When BaLaMn2S5 (No. 123) (at 4 GPa) is calculated with DFT-PBEsol, the lattice constant a is 4.577 Å, the lattice constant c is 8.445 Å, the density is 5.129 g/cm³, the mean distance to the nearest neighbour is 2.449 Å, the shortest distance from S to its first shell of neighbours is 2.238 Å and the longest distance from S to its first shell of neighbours is 2.298 Å.
When FeNi7B4 (Cmm2) is calculated with DFT-PBEsol, the lattice constant a is 4.191 Å, the lattice constant b is 6.993 Å, the lattice constant c is 6.970 Å, the density is 8.290 g/cm³, the mean distance to the nearest neighbour is 2.107 Å and the shortest distance from Ni to its first shell of neighbours is 2.102 Å.